Calculated properties

formula	symmetry	case	theory	quadrupole coupling eQVzz/h of ⁶⁹Ga [MHz]	net spin on the atom (in its Voronoi cell) [electrons]
wurtzite GaN	P63mc	Mn on Ga's site next to Zn on Ga's site, charge -1, spin 2, about Cs symmetry, nucleus: Ga with 4 N at 1.91 to 1.96 Å, 3.17 Å from the atom with the most spin, mean of 2 alike	r2SCAN on HSE06 geometries	-7.73	0.015